Simulation summary

ordered NiGe0.25Si0.75 [R3], under uniaxial strain of +2.4% in the [1-100] direction by DFT-LDA => cell parameter along the c axis 7.781 Å, ρ 7.154 g/cc, average nearest-neighbour interatomic distance 2.347 Å, d_min(Si–first shell) 2.321 Å, maximum first-shell bond length around silicon 2.834 Å, average strain perpendicular to the loading direction -0.875 %